DFT results

r²SCAN run on Ni5Al6 (P-3m1, No. 164) finished: root-mean-square Fermi velocity = 5.68 10⁵ m/s, plasma frequency along a = 5.64 eV, plasma frequency along b = 5.64 eV, plasma frequency along c = 4.36 eV